At the HSE06 level, a Si dangling bond (backed by two Si and one O) with Al in place of the Si near the interface of HfO2/SiO2 on Si(001) (0.6 Å into the Si from interface 1, the upper (001) face of Si against SiO2) (remark: one site in one model; shallow levels aren't counted) shows a defect charge stable across the Si bandgap of 0.00 e.
At the r2SCAN level, a regular Si-Si bond near the interface of SiO2 on Si(001) (0.2 Å into the amorphous SiO2 from interface 2, at a site bonded to 1 O + 3 Si) (remark: one site in one model; shallow levels aren't counted) shows a defect charge stable across the Si bandgap of 0.00 e.